Computed values

Q: What does rev-vdW-DF2 give for an adsorbed aluminum cluster of 5 atoms on single-layer MoTe$_{2}$ (unreacted adsorbed state) (remark: the same calculation in r2SCAN+rVV10 missed its lab check)?
A: The energy of the heaped or upright form less the flat-lying form is -0.11 eV.

Q: What does RPBE give for Mg cluster with 6 atoms on Mo(110) (unreacted adsorbed state) (remark: the same calculation in r2SCAN+rVV10 missed its lab check; a larger cell may hold a lower, longer shape)?
A: The energy of the heaped or upright form less the flat-lying form is 1.20 eV.

Q: What does rev-vdW-DF2 give for a 3-atom Nb cluster on CH$_{3}$-terminated Si(111), with one CH$_{3}$ per top-layer Si atom (unreacted adsorbed state) (remark: the same calculation in r2SCAN+rVV10 missed its lab check; rests on an intact structure that is metastable against reacting with the surface)?
A: The energy of the heaped or upright form less the flat-lying form is 0.20 eV.

Task: estimate the RPBE result for supported Mn_6 on the bare CoSi$_{2}$(111) surface terminated by the Si-Co-Si trilayer (unreacted adsorbed state) (remark: the same calculation in r2SCAN+rVV10 missed its lab check; a larger cell may hold a lower, longer shape; the flat form isn't level).
Answer: energy of the heaped or upright form less the flat-lying form 0.49 eV

Task: estimate the PBEsol result for a cluster of 5 magnesium atoms on hydroxylated monoclinic HfO$_{2}$($\bar{1}$11) with terminal and bridging OH densities of 2.3 and 2.3 per nm² (unreacted adsorbed state) (remark: the same calculation in r2SCAN+rVV10 missed its lab check).
Answer: energy of the heaped or upright form less the flat-lying form 0.00 eV

Q: What does r²SCAN+rVV10 give for a 5-atom Zn cluster on the β-Si$_{3}$N$_{4}$(10$\bar{1}$0) surface with NH$_{2}$ and NH groups at 4.5 and 4.5 per nm², respectively (unreacted adsorbed state) (remark: this method missed its lab check; the flat form isn't level)?
A: The energy of the heaped or upright form less the flat-lying form is -1.25 eV.

Q: What does PBEsol give for a supported Pd_4 cluster on bare c-TaN(100) with a distorted substrate (unreacted adsorbed state) (remark: the same calculation in r2SCAN+rVV10 missed its lab check; a soft, vacancy-free slab, unlike the real crystal)?
A: The energy of the heaped or upright form less the flat-lying form is 0.42 eV.